First-principles data

At the DFT (PBEsol) level, a Cu atom occupying a Ni lattice site in AsFeNi in No. 189 (substituted fraction x = 1/9) (remark: not the ground state) shows a cell length a of 5.970 Å, a c of 3.484 Å, an average distance from the dopant site to its 4 nearest neighbors of 2.342 Å and a per-atom volume change ΔV/V_0 of 0.503 %.

According to PET-OMat-S (machine-learned potential), Hf3Pd2Ru in No. 123 (remark: without LO-TO splitting) has a maximum zone-center phonon frequency (no LO-TO splitting) of 176 1/cm.

At the DFT (PBEsol) level, an As atom occupying an Al lattice site in Cu2Sb-type AlGeMn in No. 129 (substituted fraction x = 1/8) shows a D(E) averaged from about 0.4 eV below to about 0.4 eV above E_F of 0.583 states/eV per atom, a spin polarization near the Fermi level of -46.24 %, a net spin magnetisation per cell of 10.86 μ_B and a maximum site-projected spin moment of 1.648 μ_B.

At the r2SCAN+rVV10 level, MgHg2MnTe4 in P-4m2 shows a magnetic moment per atom of 0.62 μB/atom.

At the HSE06 hybrid DFT level, the neutral Ir vacancy in Cu3Ir in No. 194 (24 atoms/cell) shows a D(E) averaged from about 0.4 eV below to about 0.4 eV above E_F of 0.467 states/eV per atom.

According to DFT (PBEsol), a (11-20)-oriented AuIn4Sb surface in No. 166 (6.9 Å thin film) has a work function φ of 4.07 eV.

At the r2SCAN meta-GGA level, a Te atom occupying a Br lattice site in BrF2K3 in No. 71 (substituted fraction x = 1/5) shows a net spin magnetisation per cell of 1 μ_B.

According to DFT (PBEsol), F6In2Zr in No. 12 (remark: doubtful: it relaxed to a cell whose proportions differ from the given one's by over 8%) has a reciprocal of the direction-averaged inverse hole effective mass of 0.894 m_0, a modulus of rigidity (Hill average) of 7.37 GPa, a VRH-averaged elastic modulus E of 18.90 GPa, a Poisson's ratio (Hill) of 0.283 and a polycrystalline longitudinal elastic wave velocity v_l of 2.405 km/s.

According to HSE06 hybrid DFT, P4RuSn4 in No. 1 has a mass density of 5.923 g cm⁻³, an average nearest-neighbor distance of 2.471 Å, a cell length a of 5.411 Å, a b-axis lattice constant of 6.129 Å, a c of 6.737 Å and an average bond length from Sn to its 4 closest atoms of 2.576 Å.

According to HSE06 hybrid DFT, a neutral Ti antisite on the Hf site in ordered Hf0.5Ti1.5C in No. 194 (48-atom supercell, elemental reference states) (remark: doubtful: it includes the strain energy of another functional's geometry) has a formation enthalpy of 0.04 eV.

According to DFT (PBEsol), Ta13W3 in No. 38 has a D(E) averaged from about 0.4 eV below to about 0.4 eV above E_F of 1.120 states/eV per atom.

According to rVV10, SiSbTe3 in R-3 (remark: doubtful: the gap is so narrow that the bands may be inverted) has a CBM effective mass of 0.09 m_0.

At the OFR2 level, YLuSc2InN5 in C2 (remark: doubtful: it includes the strain energy of another functional's geometry) shows an enthalpy of mixing ΔH_mix from the C2 end members Y2Sc2InN5 and Lu2Sc2InN5 of -0.889 meV/atom.

According to r2SCAN meta-GGA, HfSi2Ti2 in No. 127 has a D(E) averaged from about 0.2 eV below to about 0.2 eV above E_F of 0.717 states/eV per atom.

At the TM level, the (11-20) surface of Ba2Au2SnAs in P-6m2 (9.2 Å film) shows a work function φ of 3.34 eV.

At the DFT (PBEsol) level, ordered Hf3.5Zr0.5FeNiAs2 in No. 8 shows a ΔH_f of -0.77 eV atom⁻¹.